## Fe3TiO6 [P-1]
r2SCAN+U results
largest site-resolved magnetic moment: 3.94 μB
magnetisation μ0M: 0.00 T
energy advantage of parallel spin alignment over the best alternative arrangement: -116 meV per magnetic atom

## Cs₂CdBr₄ [P2₁/m]
r2SCAN+rVV10 results
ρ_calc: 4.25 g/cm^3
atomisation energy per atom: 2.90 eV per atom